| Crystal | Symmetry | Case | Functional | Remark | Log10 of the solubility in B atoms per host atom (100 °C) | Log10 of the solubility in B atoms per host atom (400 °C) | Log10 of the solubility in B atoms per host atom (800 °C) |
|---|---|---|---|---|---|---|---|
| Zr | P63/mmc | interstitial boron atom, under 1 bar each of B2H6 and H2, if no compound forms | r²SCAN+rVV10 on rescaled r²SCAN geometries | the same calculation in r2SCAN missed its lab check on heats of solution; beyond the dilute limit, so only a formal value | 15.8 | 11.1 | 9.0 |
| AuAl2 | Fm-3m | interstitial boron atom, B takes a site of Au and pushes that atom out, under 1 bar each of B2H6 and H2, if no compound forms | PBEsol on rescaled r²SCAN geometries | not checked against measurements; the lowest interstitial has a host atom off its site, which may take a high barrier to reach | -27.4 | -12.5 | -5.5 |